Simulation summary

According to r2SCAN+rVV10//rev-vdW-DF2, CCHCHCCHC adsorbed on Rh(111) precovered with 4.0 CO per nm² (1.01 nm² cell) (remark: the same calculation in rev-vdW-DF2 missed its lab check on clean surfaces; the slab's lower magnetic state isn't used) has a ΔE$_{f}$ [CH$_{4}$(g)/H$_{2}$(g) reference] of 6.80 eV and a shift in adsorption energy vs. the clean surface (positive if weaker) of 0.09 eV.
According to rev-vdW-DF2, Ti(N(CH3)2)3Cp adsorbed on Si-terminated C49-TiSi2(021) (axes a < c < b) (remark: this method missed its lab check) has a formation energy relative to gas-phase Ti(N(CH$_{3}$)$_{2}$)3Cp of -1.23 eV and a formation energy referenced to solid Ti and gas-phase CH$_{4}$, NH$_{3}$ and H$_{2}$ of 8.14 eV.
At the optB88-vdW//rev-vdW-DF2 level, Ru(tmm)(CO)2 adsorbed on Ru(0001) (tmm: trimethylenemethane) (remark: the same calculation in rev-vdW-DF2 missed its lab check) shows a formation energy referenced to solid Ru and gas-phase CH$_{4}$, H$_{2}$O and H$_{2}$ of 5.22 eV.
At the optB88-vdW//rev-vdW-DF2 level, NH2NH adsorbed on Mo(110) precovered with 2.7 CH2CHCH2 per nm² (1.12 nm² cell) (remark: the same calculation in rev-vdW-DF2 missed its lab check on clean surfaces) shows a ΔE$_{f}$ [NH$_{3}$(g)/H$_{2}$(g) reference] of 0.01 eV and a shift in adsorption energy vs. the clean surface (positive if weaker) of 0.41 eV.
According to RPBE//rev-vdW-DF2, the CH$_{2}$/Ir(111) adsorption system (remark: the same calculation in rev-vdW-DF2 missed its lab check; some starts fell apart, so it may be short-lived) has a ΔE$_{f}$ [CH$_{4}$(g)/H$_{2}$(g) reference] of 1.12 eV.
According to HISS, substitutional N at the O site in a-InGaZnO with In:Ga:Zn = 2:3:1 (at an O site originally bonded to Ga at 1.83 Å, In at 2.01 Å, In at 2.33 Å, Fermi level at the conduction band minimum, against ½N2 and ½O2) (remark: a learned potential made the glass; not checked against measurements, and a related check on crystals missed; one site in one model) has a ΔE$_{f}$ (charge +1) of 6.48 eV and a ΔE$_{f}$ (charge -1) of 3.41 eV.
At the DFT-r2SCAN level, a-HfO$_{2}$/a-InGaZn$_{4}$O$_{7}$ interface with a nearby oxygen vacancy (5.5 Å into the amorphous InGaZn4O7 from interface 1, at a site bonded to 1 In + 3 Zn, Fermi level at the VBM of amorphous InGaZn4O7, against O2 molecules) (remark: one site in one model; not converged with the cell's size; not checked against measurements) shows a ΔE$_{f}$, charge state +1 of 2.69 eV.
According to RPBE on r2SCAN geometries, amorphous Cu$_{50}$Zr$_{50}$ with one zirconium atom removed (mean over sites) (remark: not checked against measurements; a learned potential made the glass; only 1 site gave a value; sites were chosen for an easy hop of the host's atom) has a vacancy formation energy with μ_Zr = E$_{bulk}$(Zr) of 2.01 eV.